First-principles data

With DFT (r2SCAN), we obtain for the niobium sulfide NbS (P$\bar{6}$m2) an rms vibrational amplitude of niobium along a single axis at T = 0 K of 0.034 Å and an rms vibrational amplitude of sulfur along a single axis at T = 0 K of 0.043 Å.
Calculations on the Y-Ir-Sn compound YIrSn (Pnma) with DFT (r2SCAN) yield an rms vibrational amplitude of yttrium along a single axis at T = 0 K of 0.040 Å, an rms vibrational amplitude of iridium along a single axis at T = 0 K of 0.032 Å and an rms vibrational amplitude of tin along a single axis at T = 0 K of 0.035 Å.
Calculations on Sr$_{4}$AsPBr$_{2}$ (P2/m) with r2SCAN+rVV10 yield an rms vibrational amplitude of strontium along a single axis at T = 0 K of 0.044 Å, an rms vibrational amplitude of arsenic along a single axis at T = 0 K of 0.044 Å, an rms vibrational amplitude of phosphorus along a single axis at T = 0 K of 0.054 Å and an rms vibrational amplitude of bromine along a single axis at T = 0 K of 0.053 Å.
With r2SCAN+U, we obtain for Mn$_{2}$P$_{2}$O$_{7}$ (P2$_{1}$/c) an rms vibrational amplitude of manganese along a single axis at T = 0 K of 0.045 Å, an rms vibrational amplitude of phosphorus along a single axis at T = 0 K of 0.040 Å and an rms vibrational amplitude of oxygen along a single axis at T = 0 K of 0.061 Å.
With DFT (r2SCAN), we obtain for the strontium calcium sulfide SrCa$_{2}$S$_{3}$ (P$\bar{3}$m1) an rms vibrational amplitude of strontium along a single axis at T = 0 K of 0.041 Å, an rms vibrational amplitude of calcium along a single axis at T = 0 K of 0.051 Å and an rms vibrational amplitude of sulfur along a single axis at T = 0 K of 0.052 Å.
With DFT (r2SCAN), we obtain for Sr$_{4}$N$_{2}$HBr (R$\bar{3}$m) an rms vibrational amplitude of strontium along a single axis at T = 0 K of 0.042 Å, an rms vibrational amplitude of nitrogen along a single axis at T = 0 K of 0.065 Å, an rms vibrational amplitude of hydrogen along a single axis at T = 0 K of 0.171 Å and an rms vibrational amplitude of bromine along a single axis at T = 0 K of 0.048 Å.
With DFT (r2SCAN), we obtain for Cr$_{4}$FeCuSe$_{4}$S$_{4}$ (F$\bar{4}$3m) an rms vibrational amplitude of copper along a single axis at T = 0 K of 0.052 Å, an rms vibrational amplitude of iron along a single axis at T = 0 K of 0.043 Å, an rms vibrational amplitude of chromium along a single axis at T = 0 K of 0.042 Å, an rms vibrational amplitude of selenium along a single axis at T = 0 K of 0.040 Å and an rms vibrational amplitude of sulfur along a single axis at T = 0 K of 0.048 Å.
With r2SCAN+rVV10, we obtain for MnCu$_{2}$SiTe$_{4}$ (I$\bar{4}$2m) an rms vibrational amplitude of copper along a single axis at T = 0 K of 0.052 Å, an rms vibrational amplitude of manganese along a single axis at T = 0 K of 0.052 Å, an rms vibrational amplitude of silicon along a single axis at T = 0 K of 0.051 Å and an rms vibrational amplitude of tellurium along a single axis at T = 0 K of 0.040 Å.
With DFT (r2SCAN), we obtain for tetragonal ScSnTaO₆ (P4₂nm) an rms vibrational amplitude of scandium along a single axis at T = 0 K of 0.041 Å, an rms vibrational amplitude of tin along a single axis at T = 0 K of 0.030 Å, an rms vibrational amplitude of tantalum along a single axis at T = 0 K of 0.027 Å and an rms vibrational amplitude of oxygen along a single axis at T = 0 K of 0.054 Å.
Calculations on h-InTbO$_{3}$ with DFT (r2SCAN) yield an rms vibrational amplitude of terbium along a single axis at T = 0 K of 0.030 Å, an rms vibrational amplitude of indium along a single axis at T = 0 K of 0.032 Å and an rms vibrational amplitude of oxygen along a single axis at T = 0 K of 0.054 Å.
Calculations on the platinum ruthenium oxide PtRu$_{2}$O$_{6}$ (P$\bar{3}$m1) with DFT (r2SCAN) yield an rms vibrational amplitude of platinum along a single axis at T = 0 K of 0.024 Å, an rms vibrational amplitude of ruthenium along a single axis at T = 0 K of 0.029 Å and an rms vibrational amplitude of oxygen along a single axis at T = 0 K of 0.050 Å.
With DFT (r2SCAN), we obtain for Ag2InBS4 (I-4) an rms vibrational amplitude of silver along a single axis at T = 0 K of 0.054 Å, an rms vibrational amplitude of indium along a single axis at T = 0 K of 0.042 Å, an rms vibrational amplitude of boron along a single axis at T = 0 K of 0.060 Å and an rms vibrational amplitude of sulfur along a single axis at T = 0 K of 0.052 Å.
With DFT (r2SCAN), we obtain for NaBS$_{2}$ (R$\bar{3}$c) an rms vibrational amplitude of sodium along a single axis at T = 0 K of 0.085 Å, an rms vibrational amplitude of boron along a single axis at T = 0 K of 0.066 Å and an rms vibrational amplitude of sulfur along a single axis at T = 0 K of 0.064 Å.
Calculations on monoclinic double perovskite NbSmSr$_{2}$O$_{6}$ with DFT (r2SCAN) yield an rms vibrational amplitude of strontium along a single axis at T = 0 K of 0.042 Å, an rms vibrational amplitude of samarium along a single axis at T = 0 K of 0.031 Å, an rms vibrational amplitude of niobium along a single axis at T = 0 K of 0.032 Å and an rms vibrational amplitude of oxygen along a single axis at T = 0 K of 0.061 Å.
Calculations on the Hf-V-Ga compound HfV$_{2}$Ga$_{4}$ (I4/mmm) with DFT (r2SCAN) yield an rms vibrational amplitude of hafnium along a single axis at T = 0 K of 0.031 Å, an rms vibrational amplitude of vanadium along a single axis at T = 0 K of 0.039 Å and an rms vibrational amplitude of gallium along a single axis at T = 0 K of 0.040 Å.
Calculations on Ba2IrTaO6 (Fm-3m) with DFT (r2SCAN) yield an rms vibrational amplitude of barium along a single axis at T = 0 K of 0.034 Å, an rms vibrational amplitude of iridium along a single axis at T = 0 K of 0.024 Å, an rms vibrational amplitude of tantalum along a single axis at T = 0 K of 0.025 Å and an rms vibrational amplitude of oxygen along a single axis at T = 0 K of 0.055 Å.